Simulation summary

| Formula | Symmetry | Case | Method | Remark | Result |
|---|---|---|---|---|---|
| Al2CS | I-42d | - | PBEsol | without LO-TO splitting | top optical phonon 760 cm-1 |
| CsLiHgS2 | I-4m2 | - | mTASK | - | mean electron mass 0.38 m_e |
| MgIn2SnAs4 | I-42m | +0.5% (001) biaxial strain | HSE06 | - | lowest optical phonon at the zone centre (negative if imaginary) 62.87 cm⁻¹ |
| W4MoAl | P4/mmm | - | r2SCAN+rVV10 | - | energy of formation 0.10 eV/atom |
| W8Al3B | P422 | - | HSE06 | - | volume 14.4 Å³/atom |
| RbK2P | Fm-3m | - | PBEsol | - | computed smallest direct gap 1.084 eV |
| TaTi2Al4 | I4/mmm | - | r2SCAN | - | resistivity from phonons at 300 K (in the basal plane) 64.14 μΩ cm; resistivity from phonons at 300 K (along c) 23.88 μΩ cm; electron-phonon coupling constant λ 0.355; electrons' mean free path at 300 K 4.878 nm |
| WC-type hafnium monosulfide | - | -1.2% (11-20) biaxial strain | LDA (VWN) | - | density of states within about 0.2 eV of the Fermi level 0.075 states/eV per atom |
| CsKAgSb | Ama2 | - | HSE06 | - | volume 39.5 Å³/atom |
| Mg6Pd2Zn | P-3m1 | - | HISS | - | computed band gap 0.00 eV |
| Mo2W5 | R-3m | - | PET-OMAD-S (machine-learned potential) | - | lowest optical phonon at the zone centre (negative if imaginary) 129.4 cm⁻¹ |
| ScAlN2 | R-3m | at 2.5 GPa | r2SCAN | without LO-TO splitting | top optical phonon 711 cm-1 |
| AgCaYF6 | P3 | - | WC | - | energy of formation -3.35 eV/atom |
| CdZnSeTe | Pmm2 | (001) plane strained biaxially by +3%, remaining dimensions unchanged | HSE06 | - | computed smallest direct gap 1.320 eV |
| InBPSb | R3m | -1% uniaxial strain along [0001] | vdW-DF3-opt1 | - | computed smallest direct gap 0.553 eV |
| Sr2Au | P-3m1 | - | SevenNet-l3i5 (machine-learned potential) | - | volume 44.3 Å³/atom |
| MgPd2Ga | Fm-3m | - | r2SCAN | - | energy of formation -0.72 eV/atom |
| LaAu4 | I4/mmm | - | PET-OMat-S (machine-learned potential) | - | elastic constant C44 9.52 GPa; Poisson's ratio (Hill average) 0.434; longitudinal speed of sound in a polycrystal 2.850 km/s; transverse speed of sound in a polycrystal 0.975 km/s; elastic Debye temperature 117.6 K |
| SrCaZnGa | F-43m | - | PBEsol | - | Drude plasma energy (mean over directions) 4.970 eV; resistivity times mean free path, ρλ (mean over directions) 12.45 10⁻¹⁶ Ω m²; Poisson's ratio (Hill average) 0.237; longitudinal speed of sound in a polycrystal 3.943 km/s; transverse speed of sound in a polycrystal 2.315 km/s; elastic Debye temperature 258.6 K |
| Y2Sb | P4/nmm | - | r2SCAN | - | density of states within about 0.2 eV of the Fermi level 0.740 states/eV per atom; Drude plasma energy (mean over directions) 2.937 eV; Drude plasma energy (in the basal plane) 3.482 eV; Drude plasma energy (along c) 1.274 eV; resistivity times mean free path, ρλ (mean over directions) 21.32 10⁻¹⁶ Ω m²; resistivity times mean free path, ρλ (in the basal plane) 15.26 10⁻¹⁶ Ω m² |
| SnCdSeTe | P4mm | - | r2SCAN | - | density of states within about 0.2 eV of the Fermi level 0.159 states/eV per atom; mean Fermi velocity 6.606 10⁵ m/s |
| NBrCl | P-1 | - | evGW@r2SCAN | - | computed smallest direct gap 5.550 eV |
| TeSe3O | P1 | +2% (010) biaxial strain | HSE06 | without LO-TO splitting | top optical phonon 757 cm-1 |
| CaMg3Zn | I4mm | - | BEEF-vdW | - | density of states within about 0.2 eV of the Fermi level 0.613 states/eV per atom |